Zr-Au-Zn compound ZrAuZn₂ in Fm-3m, cubic, lattice fixed to that of TiAuZn₂; HSE06; electronic density of states near the Fermi level (within about 0.2 eV) 0.379 states/eV per atom; ⟨vF⟩ 5.914 10⁵ m/s
Hf-Pt-Pd compound Hf₂PtPd in Amm2, orthorhombic; PBEsol; heat of formation -0.9 eV per atom
Al1 As1 Ga1 Sb1 in R3m, rhombohedral, under +1.5% shear between [11-20] and [0001]; HSE06; theoretical energy gap 0.5 eV
Al1 B2 Ga2 P5 in Imm2, orthorhombic; HSE06; density 3.454 g/cc; nearest-neighbor distance averaged over all atoms 2.113 Å; unit-cell parameter a 3.564 Å; lattice parameter b 18.33 Å; c lattice constant 5.047 Å; Al–neighbour distance averaged over the 4 closest atoms 2.331 Å
B1 Ba1 Ir2 P1 in I4mm, tetragonal; OFR2; heat of formation -0.8 eV per atom
HfNbZn6 in P4/mmm; r2SCAN; phonon contribution to the basal-plane electrical resistivity at room temperature 25.43 μΩ-cm; e-ph resistivity at room temperature (I ∥ c) 32.07 μΩ-cm; λep 0.390; electron mean free path at room temperature 6.293 nm
Pt9Al2Sn in P-3m1; HSE06; bulk elastic modulus 242 GPa
Mg-V-Rh compound Mg₃VRh₄ in P4/mmm, tetragonal; MACE-MPA-0 (machine-learned potential); bulk elastic modulus 135 GPa
C1 Si1 Sn2 in P-6m2, hexagonal; SevenNet-l3i5 (machine-learned potential); average volume per atom 21 Å3/atom
lead molybdenum fluoride PbMoF₆ in R-3, rhombohedral; BEEF-vdW; largest local spin magnetic moment μ_spin 1.703 μB
Ag2 Ra1 S4 Si1 in I-42m, tetragonal; r²SCAN+D3(BJ); lowest Γ-point phonon frequency excluding acoustic modes (imaginary reported as negative) 19.01 cm^-1; one-third of the trace of the high-frequency dielectric tensor 5.626; n_avg (long-wavelength limit, mean over directions) 2.372; linear birefringence (e-ray index minus o-ray index) -0.175
Zr-Sc-Cd compound Zr₃ScCd₄ in I4mm, tetragonal, lattice fixed to that of Zr₃ScAu₄; r2SCAN; nearest-neighbor distance averaged over all atoms 2.944 Å; average distance from the Cd site to its 14 nearest neighbors 3.148 Å
Rh-Pt compound RhPt₅ in C2/m, monoclinic, +3.6% [100] uniaxial strain, lateral dimensions fixed; HSE06; lowest Γ-point phonon frequency excluding acoustic modes (imaginary reported as negative) 67.13 cm^-1
magnesium titanium oxide Mg₂TiO₄ in C2/m, monoclinic; optB88-vdW; average volume per atom 12 Å3/atom
potassium cadmium tin sulfide K₂CdSnS₄ in I-42m, tetragonal; r²SCAN+rVV10; theoretical energy gap 2.7 eV; vs observed: K2CdSnS4 (monoclinic): band gap = 2.2 eV
sodium lithium tin oxide NaLi₃Sn₂O₆ in P1, triclinic; PBEsol; Debye characteristic temperature from elastic data 380.1 K